Calculated properties

Task: estimate the transition-state theory on r2SCAN+rVV10 result for the reaction MoO2Br* + H2 → MoHO2* + HBr on methyl-terminated amorphous SiO₂ (model SiOCH, 2.8 Si-CH₃ nm⁻² and 1.4 OH nm⁻²) with MoO₂Br₂ chemisorbed via O-H* + MoO₂Br₂ → O-MoO₂Br* + HBr (1.45 nm² supercell, gas pressure 10 Pa) (remark: not checked against measurements; one patch of a glass that a learned potential made; the slab may have a lower form).
Answer: lg(k_des/s⁻¹) for gaseous product desorption, T = 250 °C 12.2 and log10 of the reactive sticking coefficient at 250 °C -16.6